Calculated properties

Calculations on N≡Ge3 in place of •Ge≡Ge3 near the (001) Ge/GeO2 interface (1.4 Å into the Ge from interface 2) with HSE06 (remark: one site in one model) yield a net spin magnetic moment in charge state -1 of 1 μB, a shortest bond distance from the N atom, to a neighbouring Ge, charge state -1 of 1.823 Å, an IAO charge of the N atom, charge state -1 of -0.86 e and a maximum Hirshfeld spin moment on a single atom (Ge), charge state -1 of 0.35 μB.
Calculations on P-vacancy defect near the interface of a pseudomorphically strained In0.5Ga0.5As epilayer on InP(001) (5.2 Å into the InP from interface 1, at a site bonded to 4 In) with HSE06 (remark: one site in one model) yield a net spin magnetic moment in charge state +1 of 0.00 μB and a shortest In···In separation across the vacancy, charge state +1 of 3.29 Å.
Calculations on one bromine atom on free-standing monolayer hexagonal BN with a B monovacancy whose 3 surrounding atoms are replaced by O (at the transition state for passing through) with RPBE-D3(0) on r2SCAN+rVV10 geometries (remark: bonds of the sheet break open) yield a total spin magnetic moment of 1 μB.
Calculations on Ga on Si's site near the interface of amorphous SiO2 on amorphous InGaZnO4 (1.9 Å into the amorphous SiO2 from interface 1, at a site bonded to 4 O) with HSE06 (remark: one site in one model) yield a net spin magnetic moment in charge state 0 of 1 μB, a shortest bond distance from the Ga atom, to a neighbouring O, charge state 0 of 1.750 Å, an IAO charge of the Ga atom, charge state 0 of 1.16 e and a maximum Hirshfeld spin moment on a single atom (O), charge state 0 of 0.88 μB.
Calculations on interstitial H near the orthorhombic HfO2(100)/amorphous Al2O3 interface (0.2 Å into the amorphous Al2O3 from interface 1, bonded to 1 O at charge +1, bonded to 2 Al at charge -1) with HSE06 (remark: one site in one model; the H stays a proton, with its electrons on the stack's own atoms) yield a net spin magnetic moment in charge state 0 of 1 μB, a shortest bond distance from the H atom, to a neighbouring O, charge state 0 of 0.992 Å, an IAO charge of the H atom, charge state 0 of 0.38 e and a maximum Hirshfeld spin moment on a single atom (Hf), charge state 0 of 0.34 μB.
With HSE06, we obtain for a vacancy on an As site with H incorporated, near the interface of Al2O3 on GaAs(001) with Ga termination (1.7 Å into the GaAs from interface 1, the upper cation-terminated (001) face of GaAs against Al2O3) (remark: one site in one model; the passivant doesn't stay bonded at the defect; its depth differs with its charge) a net spin magnetic moment in charge state +1 of 1 μB, a shortest bond distance from the H atom, to a neighbouring O, charge state +1 of 1.000 Å, an IAO charge of the H atom, charge state +1 of 0.39 e and a maximum Hirshfeld spin moment on a single atom (Ga), charge state +1 of 0.22 μB.
Calculations on V_O + F near the interface of a-ZrO2 on a-Al2O3 (0.1 Å into the amorphous Al2O3 from interface 1) with HSE06 (remark: one site in one model) yield a net spin magnetic moment in charge state +3 of 0.00 μB, a shortest bond distance from the F atom, to a neighbouring Zr, charge state +3 of 2.224 Å and an IAO charge of the F atom, charge state +3 of -0.53 e.
With HSE06, we obtain for an N vacancy near the interface of SiO2 on polar Al0.25Ga0.75N surfaces (5.9 Å into the Al0.25Ga0.75N from interface 2, the N face, (000-1), of Al0.25Ga0.75N against SiO2, at a site bonded to 2 Al + 2 Ga) (remark: one site in one model) a net spin magnetic moment in charge state -1 of 0.00 μB and a minimum Al-Ga distance across the vacancy (q = -1) of 2.68 Å.
Calculations on a P vacancy near the HfO2/InP(001) (In-terminated) interface (2.0 Å into the InP from interface 2, the lower cation-terminated (001) face of InP against HfO2, at a site bonded to 4 In) with HSE06 (remark: one site in one model) yield a net spin magnetic moment in charge state +3 of 0.00 μB and a shortest In···In separation across the vacancy, charge state +3 of 3.88 Å.
Calculations on N on O's site near the interface of amorphous Al2O3 on amorphous InGaZnO4 (1.8 Å into the amorphous InGaZnO4 from interface 2, at a site bonded to 2 In + 2 Zn) with HSE06 (remark: one site in one model) yield a net spin magnetic moment in charge state +2 of 1 μB, a shortest bond distance from the N atom, to a neighbouring O, charge state +2 of 1.358 Å, an IAO charge of the N atom, charge state +2 of -0.65 e and a maximum Hirshfeld spin moment on a single atom (N), charge state +2 of 0.65 μB.
With HSE06, we obtain for a near-interface F-decorated C_Si defect in the polar-face SiO2/4H-SiC stack (5.8 Å into the 4H-SiC from interface 1, the Si face, (0001), of 4H-SiC against SiO2) (remark: one site in one model) a net spin magnetic moment in charge state 0 of 1 μB and a maximum Hirshfeld spin moment on a single atom (C), charge state 0 of 0.47 μB.
With HSE06, we obtain for interstitial H near the Al2SiO5/GaN(0001) interface (1.8 Å into the GaN from interface 1, the Ga face, (0001), of GaN against Al2SiO5, bonded to 1 N at charge +1, bonded to 1 Ga at charge -1) (remark: one site in one model; its depth differs with its charge) a net spin magnetic moment in charge state -1 of 0.00 μB, a shortest bond distance from the H atom, to a neighbouring Ga, charge state -1 of 1.775 Å and an IAO charge of the H atom, charge state -1 of -0.24 e.
Calculations on substitutional S on the Si site with added H near the Si3N4/Si(001) interface (3.3 Å into the Si from interface 1) with HSE06 (remark: one site in one model) yield a net spin magnetic moment in charge state +1 of 0.00 μB.
Calculations on N3≡Ga• + CH3 near the polar-face Si3N4/GaN interface (0.6 Å into the GaN from interface 1, the Ga face, (0001), of GaN against Si3N4) with HSE06 (remark: one site in one model; its depth differs with its charge) yield a net spin magnetic moment in charge state 0 of 0.00 μB.
With HSE06, we obtain for a Ge dangling bond (backed by two Si and one Ge) with added Cl near the interface of SiO2 on relaxed Si0.5Ge0.5(001) (1.4 Å into the Si0.5Ge0.5 from interface 1) (remark: one site in one model) a net spin magnetic moment in charge state 0 of 0.00 μB, a shortest bond distance from the Cl atom, to a neighbouring Ge, charge state 0 of 2.192 Å and an IAO charge of the Cl atom, charge state 0 of -0.28 e.
Calculations on Ga-vacancy defect near the interface of a pseudomorphically strained Al0.25Ga0.75N epilayer on GaN(0001) (3.6 Å into the GaN from interface 1, the Ga face, (0001), of GaN against Al0.25Ga0.75N, at a site bonded to 4 N) with HSE06 (remark: one site in one model) yield a net spin magnetic moment in charge state -2 of 1 μB, a shortest N···N separation across the vacancy, charge state -2 of 3.46 Å and a maximum Hirshfeld spin moment on a single atom (N), charge state -2 of 0.74 μB.